Relaxed structures from a DFT study of randomly placed interstitial C atoms in TiSi (Pnma); 6.2 per 100 lattice sites

They can include metastable forms, forms that only their symmetry keeps from distorting, and reference structures, such as a clean host or a free molecule. Many lattices were held, and may come from another functional. Learned potentials proposed many of the starting structures, and made any amorphous part.

A periodic cell (12 C, 96 Si and 96 Ti atoms), relaxed in PBEsol with the lattice free:
204
Lattice="-13.3852 0.0008 0.0112 0.0007 -14.225 0.0192 -0.0127 -0.02 15.0316" pbc="T T T"
Ti -5.308 -13.337 0.633
Ti -12.209 -9.803 0.642
Ti -12.189 -13.326 0.711
Ti -5.475 -9.77 0.661
Si -3.595 -7.971 0.663
Ti -12.189 -6.24 0.7
Ti -5.435 -6.108 0.719
Ti -12.195 -2.67 0.703
Si -10.344 -11.533 0.787
Si -3.59 -11.504 0.751
Si -10.333 -8.066 0.775
Si -10.35 -4.451 0.769
Si -3.464 -4.474 0.82
Ti -5.406 -2.786 0.752
Si -3.576 -0.935 0.789
C -7.291 -13.336 0.862
Si -10.443 -0.902 1
Si -7.024 -7.981 1.555
Si -0.322 -4.455 1.65
Si -6.953 -11.634 1.796
Si -0.317 -11.562 1.77
Si -0.272 -8.019 1.761
Si -7.051 -4.443 1.849
Si -0.308 -0.885 1.766
Ti -8.998 -13.331 1.946
Ti -2.168 -13.327 1.903
Ti -8.805 -9.805 1.937
Ti -2.125 -9.757 1.85
Ti -8.852 -6.264 1.902
Ti -2.079 -6.251 1.892
Ti -2.101 -2.678 1.944
Ti -8.817 -2.623 1.876
Si -6.931 -0.806 1.882
Ti -4.536 -11.511 3.142
Si -6.353 -9.671 3.131
Ti -4.339 -8 3.082
Ti -4.586 -4.51 3.13
Ti -4.579 -0.864 3.149
Ti -11.306 -11.609 3.154
Ti -11.28 -7.967 3.15
Si -6.445 -6.344 3.236
Si -13.097 -6.137 3.243
Ti -11.068 -4.454 3.167
Si -13.108 -2.755 3.248
Si -13.151 -13.36 3.276
Si -13.107 -9.782 3.252
Si -6.416 -2.696 3.303
Ti -11.321 -0.919 3.28
Si -6.356 -13.268 3.454
C -6.028 -8.026 4.171
Si -9.785 -13.329 4.342
Si -3.077 -13.341 4.298
Si -9.951 -9.821 4.253
Si -2.966 -9.768 4.275
Si -9.736 -6.27 4.315
Si -3.059 -6.241 4.268
C -12.75 -4.445 4.275
Si -9.696 -2.659 4.299
Si -3.17 -2.66 4.259
Ti -1.245 -0.937 4.337
Ti -1.197 -11.575 4.365
Ti -7.904 -11.419 4.415
Ti -1.127 -7.959 4.369
Ti -7.879 -4.509 4.367
Ti -7.887 -0.85 4.368
Ti -8.022 -8.186 4.523
Ti -1.364 -4.422 4.459
Ti -5.381 -9.643 5.543
Ti -12.238 -13.375 5.638
Ti -5.539 -6.422 5.624
Ti -12.19 -6.136 5.631
Ti -12.143 -2.762 5.616
Ti -12.282 -9.787 5.662
Si -3.782 -4.485 5.678
Ti -5.55 -2.673 5.653
Ti -5.476 -13.286 5.77
Si -10.433 -11.583 5.788
Si -3.615 -11.545 5.754
Si -10.44 -8.019 5.783
Si -3.464 -7.968 5.821
Si -10.194 -4.473 5.8
Si -10.323 -0.892 5.791
Si -3.664 -0.907 5.777
C -7.376 -9.807 5.869
Si -0.328 -11.561 6.74
Si -7.021 -4.524 6.7
Si -0.325 -0.955 6.695
Si -6.997 -0.857 6.744
Ti -8.797 -13.287 6.825
Si -0.299 -7.993 6.791
Si -0.209 -4.43 6.837
Ti -2.15 -2.804 6.812
Ti -2.168 -13.356 6.893
Si -6.979 -11.456 6.856
Ti -9.077 -9.819 6.942
Ti -2.144 -9.801 6.908
Si -7.046 -8.135 6.914
Ti -8.859 -6.324 6.934
Ti -2.102 -6.088 6.895
Ti -8.838 -2.664 6.904
Si -13.137 -13.358 8.107
Ti -4.598 -11.518 8.135
Ti -11.26 -4.452 8.111
Ti -4.673 -4.455 8.118
Si -6.482 -2.699 8.106
Ti -11.272 -11.584 8.221
Ti -11.296 -8.053 8.188
Ti -4.553 -7.994 8.159
Si -6.416 -6.237 8.212
C -2.646 -4.476 8.241
Ti -4.587 -0.984 8.178
Ti -11.253 -0.836 8.151
Si -6.432 -13.378 8.314
Si -13.143 -9.825 8.294
Si -13.072 -6.252 8.287
Si -13.082 -2.607 8.289
Si -6.379 -9.756 8.501
Si -9.648 -13.328 9.125
Si -2.969 -2.748 9.135
Si -3.232 -13.348 9.236
Si -9.895 -2.687 9.228
Si -3.067 -9.782 9.294
Si -9.903 -6.239 9.284
Si -2.99 -6.179 9.267
Ti -1.277 -11.671 9.395
Ti -7.885 -11.557 9.414
Si -9.77 -9.768 9.365
Ti -1.188 -8.016 9.394
Ti -7.922 -7.886 9.449
Ti -7.989 -4.468 9.358
Ti -0.99 -4.434 9.448
Ti -7.929 -1.038 9.441
Ti -1.268 -0.808 9.385
Ti -12.195 -13.286 10.432
Ti -5.442 -2.773 10.406
Ti -5.309 -6.138 10.618
Si -10.338 -0.792 10.635
Ti -5.518 -13.433 10.685
Ti -12.185 -9.884 10.694
Ti -12.21 -6.269 10.691
Ti -12.203 -2.555 10.705
Si -3.63 -0.997 10.727
C -0.775 -13.328 10.773
Si -10.22 -11.65 10.784
Si -3.724 -11.56 10.753
Ti -5.477 -9.719 10.785
Si -10.389 -8.034 10.812
Si -3.573 -8.008 10.779
C -7.335 -6.094 10.799
Si -10.43 -4.424 10.773
Si -3.485 -4.355 10.799
C -7.426 -2.802 10.782
C -10.635 -13.315 11.723
Si -0.344 -11.663 11.799
Si -6.954 -11.58 11.815
Si -0.285 -8.054 11.79
Si -6.977 -7.882 11.824
Ti -2.08 -6.193 11.835
Si -7.046 -4.414 11.79
C -3.913 -2.676 11.765
Si -6.834 -1.127 11.779
Si -0.308 -0.721 11.78
Ti -2.411 -13.357 11.919
Ti -8.824 -9.772 11.898
Ti -2.14 -9.837 11.884
Si -0.152 -4.455 11.852
Ti -1.912 -2.638 11.929
Ti -9.017 -6.202 11.95
Ti -9.072 -2.549 11.97
Ti -8.653 -13.559 12.076
Ti -11.372 -0.681 12.99
Ti -11.25 -11.723 13.13
Ti -4.586 -7.954 13.146
Ti -4.452 -4.345 13.117
Si -6.25 -13.406 13.213
Ti -4.542 -11.553 13.203
Ti -11.255 -8.079 13.204
Ti -11.216 -4.432 13.237
Ti -4.524 -1.119 13.158
Si -13.097 -9.825 13.273
Si -6.44 -9.797 13.315
Si -13.053 -6.272 13.299
Si -13.017 -2.636 13.306
Si -6.366 -6.117 13.424
C -9.405 -0.894 13.443
Si -13.218 -13.29 13.487
Si -6.429 -2.82 13.526
Si -3.012 -6.213 14.243
Si -9.739 -9.86 14.29
Si -3.073 -9.767 14.252
Ti -7.948 -7.983 14.295
Ti -1.134 -4.461 14.334
Si -9.815 -13.468 14.445
Si -3.07 -13.38 14.352
Ti -7.882 -11.756 14.435
Ti -1.246 -11.536 14.397
Ti -1.184 -8.024 14.39
Si -9.853 -6.287 14.371
Ti -8.121 -4.45 14.428
Si -2.949 -2.711 14.401
Si -9.839 -2.537 14.403
Ti -1.184 -0.914 14.379
C -6.046 -4.488 14.496
Ti -7.68 -0.857 14.488

A periodic cell (12 C, 96 Si and 96 Ti atoms), relaxed in PBEsol with the lattice free:
204
Lattice="-13.3973 -0.0047 0.0083 0.0021 -10.6817 -9.9849 -0.0103 -10.6849 9.9883" pbc="T T T"
Si -6.965 -11.565 -8.231
Ti -2.344 -9.854 -8.166
Si -0.249 -11.454 -8.13
Ti -8.849 -9.838 -8.121
Ti -11.269 -11.662 -6.895
Ti -11.247 -8.011 -6.865
Si -6.422 -13.389 -6.79
Ti -4.535 -11.726 -6.824
Ti -4.578 -7.993 -6.827
Si -6.398 -9.83 -6.711
Si -13.191 -13.409 -6.64
Si -13.015 -9.775 -6.562
Si -3.087 -9.801 -5.751
Si -9.838 -13.369 -5.666
Si -2.922 -13.396 -5.653
Ti -7.95 -11.694 -5.658
Si -9.784 -9.836 -5.734
Ti -7.96 -8.036 -5.733
Si -9.771 -6.226 -5.736
Ti -1.199 -15.319 -5.569
Ti -7.897 -15.049 -5.593
Ti -1.175 -11.539 -5.644
Ti -1.2 -8.001 -5.63
Ti -5.316 -13.34 -4.396
Ti -5.668 -6.258 -4.398
Ti -12.21 -13.416 -4.307
C -7.343 -13.373 -4.277
Si -3.527 -11.554 -4.268
Ti -12.153 -9.809 -4.257
Ti -5.465 -9.798 -4.3
Si -10.324 -8.03 -4.264
Si -3.608 -7.928 -4.327
Ti -12.173 -6.226 -4.342
Si -10.309 -15.152 -4.223
Si -3.624 -15.178 -4.24
Si -10.375 -11.585 -4.228
Si -7.023 -11.671 -3.351
Si -7.108 -8.047 -3.411
C -3.967 -6.218 -3.3
Si -7.044 -4.494 -3.261
Si -0.227 -4.388 -3.262
Si -0.284 -15.249 -3.176
Si -6.975 -15.045 -3.204
Si -0.286 -11.598 -3.231
Ti -2.073 -9.739 -3.228
Si -0.217 -8.007 -3.228
Ti -8.805 -16.908 -3.123
Ti -2.303 -16.937 -3.061
Ti -8.997 -13.353 -3.065
Ti -2.111 -13.415 -3.113
Ti -8.843 -9.848 -3.081
Ti -8.895 -6.262 -3.104
Ti -1.974 -6.202 -3.094
Ti -11.238 -18.69 -1.854
Ti -4.614 -18.711 -1.859
Ti -11.3 -15.195 -1.851
Ti -4.595 -15.06 -1.86
Ti -4.365 -11.539 -1.875
Si -6.424 -9.787 -1.857
Ti -11.252 -7.999 -1.869
Ti -4.375 -7.931 -1.917
Ti -4.588 -4.582 -1.865
Ti -11.288 -11.602 -1.842
Si -6.544 -6.375 -1.764
Ti -11.232 -4.406 -1.843
Si -6.495 -2.759 -1.827
Si -13.105 -2.649 -1.769
Si -6.416 -16.879 -1.744
Si -13.124 -13.383 -1.723
Si -6.372 -13.215 -1.667
Si -13.098 -9.799 -1.734
Si -13.069 -6.186 -1.745
Si -13.098 -16.983 -1.579
Si -2.912 -9.747 -0.896
Si -9.674 -2.687 -0.886
Si -3.045 -2.612 -0.859
C -6.072 -11.427 -0.779
C -6.103 -8.123 -0.847
Si -9.726 -20.472 -0.676
Ti -7.891 -18.679 -0.655
Si -9.739 -16.901 -0.736
Si -3.134 -16.923 -0.684
Ti -7.9 -15.067 -0.674
Si -9.861 -13.408 -0.686
Si -3.023 -13.364 -0.713
Si -9.894 -9.793 -0.729
Si -9.831 -6.219 -0.729
Si -2.969 -6.221 -0.658
Ti -7.898 -0.913 -0.654
Ti -1.248 -18.821 -0.609
Ti -1.216 -15.188 -0.64
Ti -8.086 -11.569 -0.624
Ti -1.184 -11.567 -0.65
Ti -8.098 -8.047 -0.584
Ti -1.137 -7.983 -0.627
Ti -7.944 -4.513 -0.623
Ti -1.222 -4.396 -0.632
Ti -1.077 -0.799 -0.576
Ti -12.008 -20.505 0.623
Ti -5.53 -16.898 0.635
Ti -5.45 -13.151 0.643
Ti -5.652 -9.768 0.614
Ti -5.45 -6.392 0.565
Ti -12.189 -6.157 0.629
Ti -5.673 -2.723 0.564
Ti -5.493 -20.54 0.66
Si -3.711 -18.704 0.747
Ti -12.181 -16.969 0.732
Ti -12.224 -13.393 0.683
Si -10.394 -11.586 0.716
Si -3.49 -11.445 0.741
Ti -12.233 -9.807 0.684
Si -10.345 -4.36 0.709
Si -3.634 -4.406 0.734
Ti -12.367 -2.638 0.663
Si -10.267 -1.016 0.72
C -0.614 -20.47 0.802
Si -10.273 -18.672 0.759
Si -10.363 -15.169 0.782
Si -3.668 -15.106 0.772
Si -3.496 -8.103 0.77
Si -10.422 -7.99 0.762
Si -3.728 -1.036 0.793
Si -6.992 -18.735 1.733
Si -6.973 -15.072 1.715
Si -0.277 -11.604 1.676
C -3.937 -9.783 1.723
Si -0.216 -7.958 1.747
Si -6.939 -4.565 1.736
C -10.681 -2.68 1.742
Si -0.288 -18.793 1.802
Ti -2.128 -16.967 1.803
Si -0.311 -15.173 1.757
Ti -8.874 -13.351 1.845
Si -7.086 -11.56 1.812
Ti -8.917 -9.776 1.843
Si -7.079 -7.987 1.825
Ti -8.89 -6.211 1.836
Si -0.294 -4.46 1.768
C -4.022 -2.74 1.762
Ti -8.825 -16.901 1.86
Ti -2.122 -13.336 1.871
Ti -2.13 -6.224 1.882
Ti -8.693 -2.722 1.943
Ti -2.011 -2.624 1.898
Ti -1.931 -9.769 1.975
Ti -11.102 -11.611 3.107
Ti -4.556 -11.426 3.08
Ti -4.59 -8.136 3.084
Ti -11.239 -4.394 3.108
Ti -4.538 -4.37 3.125
Si -6.461 -16.914 3.164
Ti -4.592 -15.15 3.16
Ti -11.274 -15.116 3.155
Si -13.128 -13.317 3.229
Si -13.062 -9.856 3.25
Si -6.504 -9.786 3.217
Ti -11.247 -8.008 3.155
Si -13.023 -6.227 3.178
Si -13.119 -16.903 3.272
Si -6.417 -13.323 3.258
Si -6.413 -6.249 3.296
Si -3.021 -16.899 4.112
Si -3.153 -13.365 4.198
C -12.759 -11.581 4.238
Si -9.831 -9.788 4.239
Si -3.199 -6.266 4.198
Si -9.715 -6.221 4.24
Ti -7.917 -15.139 4.324
Si -9.727 -13.369 4.253
Si -3.016 -9.741 4.325
Ti -1.236 -15.101 4.367
Ti -1.354 -11.581 4.403
Ti -7.916 -11.497 4.402
Ti -7.91 -8.088 4.424
Ti -1.169 -7.923 4.362
Ti -12.174 -13.262 5.578
Ti -12.18 -9.844 5.617
Ti -5.374 -9.788 5.56
Ti -12.048 -6.243 5.586
Si -3.65 -15.198 5.715
Si -10.345 -15.129 5.739
Ti -5.539 -13.378 5.651
Si -3.696 -11.611 5.667
Si -10.311 -8.014 5.727
Ti -5.541 -6.24 5.684
Si -10.268 -11.585 5.761
C -7.355 -9.781 5.777
Si -3.634 -7.998 5.764
C -0.642 -6.274 5.787
Ti -8.816 -13.359 6.789
Ti -2.133 -13.261 6.811
Si -0.233 -11.554 6.765
Si -7.034 -11.503 6.758
Si -6.989 -8.062 6.791
Si -0.279 -7.967 6.765
Ti -2.155 -9.885 6.89
Ti -9.004 -9.773 6.916
Ti -4.761 -11.625 8.046
Ti -11.216 -11.591 8.167
C -2.741 -11.566 8.207
Si -13.025 -9.795 8.19
Si -6.435 -9.783 8.34
Si -3.215 -9.89 9.22

A periodic cell (12 C, 96 Si and 96 Ti atoms), relaxed in PBEsol with the lattice free:
204
Lattice="6.7028 -10.7018 -0.0009 13.3833 7.1208 0.0254 0.0208 0.0142 14.9854" pbc="T T T"
Ti 7.914 -9.741 0.642
Ti 14.484 -6.264 0.638
Ti 7.738 -6.206 0.62
Ti 7.731 -2.674 0.609
Ti 7.932 0.878 0.62
Ti 14.597 4.448 0.641
Si 9.755 -7.958 0.738
Si 16.474 -4.547 0.742
Si 9.759 -4.4 0.698
Ti 14.638 -2.714 0.654
Si 9.76 -0.996 0.737
Ti 14.66 0.869 0.683
Si 3.029 -0.864 0.754
Si 16.477 -0.934 0.754
Si 3.012 -4.452 0.876
Si 9.73 2.75 0.875
Si 6.369 -8.026 1.747
C 9.417 -6.078 1.711
C 9.413 -2.771 1.724
Ti 11.281 0.881 1.749
Si 13.192 -4.457 1.803
Si 6.355 -4.438 1.833
Ti 4.523 -2.67 1.792
Si 6.364 -0.892 1.759
Si 13.171 -0.895 1.763
Si 6.431 2.64 1.757
Si 13.184 2.632 1.82
C 9.421 4.469 1.83
Si 13.169 6.296 1.782
Ti 4.526 -6.234 1.852
Ti 11.39 -6.218 1.921
Ti 11.415 -2.688 1.932
Ti 17.94 -2.715 1.875
Ti 4.532 0.924 1.852
Ti 11.43 4.453 1.912
Ti 8.886 -7.858 3.109
Ti 15.591 -4.577 3.143
Ti 8.84 -1.035 3.121
Ti 15.566 -0.938 3.12
Si 6.926 -6.243 3.209
Ti 8.815 -4.442 3.166
Ti 2.166 -0.874 3.173
Si 6.999 0.866 3.192
Ti 15.509 2.699 3.24
Ti 8.853 2.761 3.191
Si 13.699 4.481 3.227
Si 7.028 -9.743 3.258
Si 13.648 -6.26 3.318
Si 6.851 -2.677 3.322
Si 13.758 -2.683 3.274
Si 13.708 0.857 3.272
Si 10.369 0.856 4.048
Si 3.697 -2.673 4.147
Si 3.609 0.915 4.23
Si 16.905 0.873 4.227
Si 10.439 -6.204 4.329
Si 10.399 -2.684 4.326
Si 17.043 -2.707 4.262
Ti 5.462 2.65 4.275
Ti 5.476 -7.946 4.418
Ti 12.241 -4.43 4.365
Ti 5.454 -0.868 4.383
Ti 12.206 -0.899 4.372
Ti 12.204 2.646 4.362
Si 10.433 4.479 4.353
Ti 12.227 6.276 4.368
Ti 5.442 -4.564 4.459
Ti 7.941 -9.827 5.646
Ti 8.106 -6.215 5.551
Ti 7.944 -2.665 5.639
Ti 7.736 0.898 5.614
Ti 14.439 4.491 5.631
Si 9.827 -8.05 5.731
Ti 14.671 -6.292 5.656
Si 3.045 -4.385 5.72
Ti 14.612 -2.722 5.667
Si 3.087 -0.962 5.716
Si 16.373 -0.915 5.665
Si 9.786 -0.808 5.704
Ti 14.585 0.91 5.651
Si 9.831 2.561 5.663
C 6.1 -6.245 5.782
Si 9.842 -4.414 5.783
Si 16.511 -4.449 5.813
Si 6.307 2.688 6.59
Si 6.561 -7.938 6.742
C 2.731 -2.671 6.721
Si 13.161 -0.946 6.748
C 9.446 0.87 6.676
Si 6.482 -4.557 6.785
Si 13.108 -4.468 6.751
Si 6.422 -0.889 6.764
Si 13.133 2.702 6.766
Si 13.053 6.26 6.8
Ti 4.399 -6.306 6.87
Ti 11.253 -6.24 6.929
Ti 4.729 -2.73 6.907
Ti 11.26 -2.625 6.867
Ti 17.978 -2.531 6.928
Ti 4.526 0.865 6.876
Ti 11.433 0.862 6.925
Ti 11.245 4.418 6.859
Ti 9.031 2.584 8.047
Ti 8.879 -8.045 8.094
Si 13.747 -6.341 8.123
Ti 8.849 -4.383 8.102
Ti 2.168 -1.013 8.107
Ti 15.424 -0.952 8.116
Ti 8.814 -0.767 8.08
Si 7.065 -9.841 8.223
Ti 15.548 -4.483 8.185
Si 7.029 -2.637 8.246
Si 13.784 0.916 8.161
Si 6.85 1.005 8.229
Ti 15.574 2.777 8.15
Si 13.624 -2.742 8.29
C 17.408 -0.917 8.325
Si 13.566 4.453 8.322
Si 7.126 -6.224 8.356
C 7.333 2.672 9.144
Si 10.148 -6.189 9.245
Si 10.366 -2.612 9.25
Si 10.404 4.447 9.234
Ti 5.534 -4.481 9.311
Si 3.735 -2.653 9.314
Si 17.035 -2.638 9.317
Ti 5.513 -0.866 9.336
Si 10.307 0.847 9.301
Si 17.081 0.796 9.307
Si 3.606 0.873 9.271
Ti 5.734 -8.036 9.365
Ti 12.185 -4.618 9.382
Ti 12.249 -0.769 9.393
Ti 12.22 2.526 9.402
Ti 12.18 6.286 9.401
Ti 5.341 2.839 9.471
Ti 14.684 -6.402 10.514
Ti 7.904 -2.588 10.607
Ti 14.797 0.858 10.558
Ti 7.834 1.054 10.605
Ti 7.899 -9.847 10.655
Si 9.672 -8.037 10.744
Ti 7.904 -6.239 10.694
Si 3.086 -4.424 10.652
Si 9.712 -4.372 10.728
Ti 14.629 -2.679 10.667
Si 9.841 2.649 10.694
Ti 14.61 4.447 10.658
C 12.703 -6.215 10.823
Si 16.479 -4.518 10.769
Si 3.082 -0.896 10.775
Si 9.728 -0.874 10.781
C 12.794 0.858 10.774
Si 16.504 -0.93 10.898
Si 6.512 -4.422 11.682
Si 6.376 -0.835 11.722
Si 13.204 2.559 11.733
Si 6.426 -8.039 11.803
Si 13.11 -4.49 11.759
Ti 11.325 -2.654 11.791
Si 13.146 -0.837 11.785
Si 13.097 6.221 11.778
Ti 11.009 -6.183 11.864
Ti 4.578 -6.141 11.86
Ti 4.559 -2.743 11.899
Ti 17.962 -2.714 11.867
Ti 4.506 0.936 11.856
Ti 11.125 0.921 11.942
Si 6.277 2.762 11.852
Ti 11.302 4.33 11.866
Ti 8.636 2.698 13.064
Ti 15.408 2.667 13.056
Ti 8.832 -8.01 13.18
Si 6.996 -6.216 13.185
Ti 15.533 -4.517 13.174
Ti 8.854 -4.415 13.191
Si 6.991 -2.63 13.157
Ti 2.162 -0.9 13.15
Ti 8.82 -0.853 13.181
Ti 15.542 -0.871 13.196
Si 13.677 4.483 13.235
Si 6.989 -9.823 13.264
Si 13.609 -6.187 13.308
C 4.003 -4.45 13.259
Si 13.706 -2.675 13.259
Si 6.9 0.871 13.268
C 10.658 2.648 13.251
Si 13.722 0.85 13.364
Si 10.396 -2.624 14.085
Si 10.325 -6.219 14.236
Si 10.35 4.356 14.18
Ti 5.495 -7.984 14.341
Si 3.616 -2.735 14.271
Si 17.051 -2.69 14.255
Si 3.636 0.897 14.258
Si 10.297 0.977 14.308
Si 17.043 0.971 14.296
Ti 5.661 -4.422 14.371
Ti 12.149 -4.424 14.401
Ti 5.451 -0.931 14.352
Ti 12.182 -0.865 14.365
Ti 5.454 2.712 14.369
Ti 12.351 2.671 14.392
Ti 12.169 6.187 14.408
